Formula; Case; Method; Remark; Thermodynamically stable charge state with EF at the valence band maximum of amorphous InGaZnO4 [e]; Stable charge state with the Fermi level at the conduction band minimum of a-InGaZnO4 [e]
N on O's site near the interface of amorphous SiO2 on amorphous InGaZnO4 (model 2); 6.4 Å into the amorphous InGaZnO4 from interface 1; HISS; "one site in one model; shallow levels aren't counted; includes a wider rearrangement of the stack"; 4; -1